HfNiBe [Pnma] | DFT-r2SCAN | spin polarisation of the current, negative for the minority spin 0.0 %
ScWRe [Imma] | DFT-r2SCAN | spin polarisation of the current, negative for the minority spin 0.0 %